At the PET-MAD-S 1.6 (machine-learned potential) level, orthorhombic Ca1 Mg2 Rh1 (Pnma) shows a B0 of 54 GPa.
According to MACE-MPA-0 (machine-learned potential), tetragonal Au1 Cu1 Ni2 (P4mm) has a B0 of 159 GPa.
According to PET-OMat-S (machine-learned potential), trigonal Pd2 Pt7 (P-31m) has a B0 of 227 GPa.
At the HSE06 level, Zn3Al3Ga2 (R-3m) (remark: doubtful: it relaxed to a cell whose proportions differ from the given one's by over 8%) shows a B0 of 73 GPa.
According to PET-OMat-S+D3(BJ) (machine-learned potential), monoclinic Mo1 S4 Te2 W2 (Cm) has a B0 of 54 GPa.
According to PBEsol, Cd2Sn2PAs3 (C2) has a B0 of 57 GPa.
At the PBEsol level, KRb3CdP2 (R3m) shows a B0 of 16 GPa.
According to PBEsol, Co2Ga3 (P-3m1) has a B0 of 157 GPa.
At the PBEsol level, YZrCu2Ga2 (P-6m2) shows a B0 of 105 GPa.
At the MACE-MPA-0 (machine-learned potential) level, monoclinic Cu1 Nb5 (P2/m) shows a B0 of 167 GPa.
At the PET-OMAD-S (machine-learned potential) level, monoclinic Cu1 Ir1 S2 (C2/m) shows a B0 of 124 GPa.
At the SevenNet-l3i5 (machine-learned potential) level, BeAg2SiSe4 (I-4) shows a B0 of 54 GPa.
According to r²SCAN, tetragonal Ag1 C2 K1 (P4/mmm) has a B0 of 33 GPa.
At the PET-OMat-S (machine-learned potential) level, Hf2MoSi2 (P4/mbm) shows a B0 of 168 GPa.
At the MACE-MPA-0 (machine-learned potential) level, Nb2CoAl3 (P63/mmc) shows a B0 of 160 GPa.
At the PBEsol level, rhombohedral Cr1 Cs1 Te2 (R-3m) shows a B0 of 36 GPa.